Simulation summary

TASK predicts that a 2D form of tungsten(IV) telluride [P-6m2, No. 187] (1-layer slab) has an average electron effective mass of 0.29 m_e.
EV93 predicts that La2MgO6Pt [P2_1/c, No. 14] (remark: doubtful) has an average electron effective mass of 1.80 m_e.
HSE gives AgAu3Cs6I2 [C2, No. 5] (remark: doubtful) an average electron effective mass of 0.79 m_e.
GGA-PBEsol gives In4O9Y2 [Cm, No. 8] an average electron effective mass of 0.23 m_e.
GGA-PBEsol gives Al2Si2S5O [Cm] (remark: doubtful) an average electron effective mass of 0.59 m_e.
r²SCAN predicts that Au2AlGaGe2Se8 [C2] has an average electron effective mass of 0.14 m_e.
r²SCAN+D3(BJ) predicts that LuO3Y [R3c, No. 161] has an average electron effective mass of 0.48 m_e.
rVV10 gives CdCl6V2 [C2/m, No. 12] (remark: not the ground state) an average electron effective mass of 0.54 m_e.